First-principles data

revPBE+D3(BJ) predicts that TlBiI4 (Cmmm) has a heat of formation of -0.77 eV per atom. PBEsol gives Mg2GeTiO6 (P4/mmm) a heat of formation of -2.22 eV per atom. PET-OMat-S (machine-learned potential) predicts that LiScTa (P6_3/mmc) has a heat of formation of 0.37 eV per atom. PBEsol predicts that Cd3In2GeO8 (Cm) has a heat of formation of -1.40 eV per atom. PBE gives LaGa2BO6 (R32) a heat of formation of -2.02 eV per atom. PBEsol predicts that InGaNAs (Cm) has a heat of formation of -0.04 eV per atom. PBE predicts that TiVO4 (I-4m2) (remark: doubtful: it includes the strain energy of another functional's geometry) has a heat of formation of -2.74 eV per atom. PBE gives TiSi2 (titanium disilicide) (I4/mmm) (remark: doubtful: it includes the strain energy of another functional's geometry) a heat of formation of -0.35 eV per atom. Measurements on TiSi2 (orthorhombic, Fddd) find a formation enthalpy of -42.9 kcal/mol. rev-vdW-DF2 gives MgCu3S4 (P4mm) a heat of formation of -0.32 eV per atom. RPBE gives ZrTiV4Si12 (P2) (remark: doubtful: it includes the strain energy of another functional's geometry) a heat of formation of -0.43 eV per atom. PBEsol+D3(BJ) predicts that Cd3BeSe3Te (P3m1) has a heat of formation of -0.43 eV per atom. vdW-DF-cx predicts that Co2ZnO3 (C2/m) (ferromagnetic order) has a heat of formation of -1.07 eV per atom. PBE gives CuVO2S (P4/mmm) a heat of formation of -1.19 eV per atom. r²SCAN gives zinc-blende vanadium nitride a heat of formation of -1.03 eV per atom. When VN (Fm-3m) is measured, the formation enthalpy is -217.2 kJ/mol (298 K). PBEsol gives ZrSn2HfO8 (I-4) (remark: doubtful: it includes the strain energy of another functional's geometry) a heat of formation of -2.58 eV per atom. SevenNet-0 (machine-learned potential) gives HfSnO4 (Pnc2) a heat of formation of -2.62 eV per atom. WC predicts that KBaI3 (P4/mbm) has a heat of formation of -1.91 eV per atom. r²SCAN predicts that LuScAl2O6 (R32) (remark: doubtful: it includes the strain energy of another functional's geometry) has a heat of formation of -3.60 eV per atom. PW91 gives NaCl-type tin selenide a heat of formation of -0.44 eV per atom. Measurements on SnSe (Pnma) find a formation enthalpy of -21.5 kcal/mol (298 K). SevenNet-0 (machine-learned potential) gives Tl2As2SnS6 (P-3) a heat of formation of -0.31 eV per atom. PBE+rVV10L predicts that ordered AlSe0.75S0.25 (P3m1) (remark: doubtful: it includes the strain energy of another functional's geometry) has a heat of formation of -0.73 eV per atom. r²SCAN gives ReSSe (P6_3mc) (remark: doubtful: it includes the strain energy of another functional's geometry) a heat of formation of -0.20 eV per atom. r²SCAN predicts that Pb3In2O6 (I4/mmm) has a heat of formation of -1.28 eV per atom. LDA predicts that Na2Ti3Cl8 (R-3m) (remark: doubtful: it includes the strain energy of another functional's geometry) has a heat of formation of -1.64 eV per atom.